Q: What does r2SCAN+rVV10 give for O$_{2}$ on C-type (bixbyite) In$_{2}$O$_{3}$(111) after fluorination to 3.4 bridging F per square nanometre (non-dissociative adsorption, θ = 0.56 nm⁻²)?
A: The shortest nonbonded distance from adsorbate O to surface In is 2.87 Å and the largest change in O-O bond length on adsorption is 0.002 Å.